Task: estimate the r2SCAN result for an O atom (bonded to 1 In, 1 Ga and 1 Zn; 2.70 Å from the defect) at interstitial H (charge -1; as a hydroxyl; nearest metals Ga at 2.4 Å, In at 2.5 Å, Zn at 2.5 Å, In at 2.8 Å and In at 2.8 Å) in a-InGaZnO₄ (cooling rate 270 K/ps) (remark: such values missed their lab check; a learned potential made the glass; metals trap two of the electrons, and in HSE06 such forms are almost never as stable as charge +1; includes a lasting rearrangement of the glass).
Answer: C_Q (e²qQ/h) of ¹⁷O 4.27 MHz and quadrupolar asymmetry parameter ηQ 0.40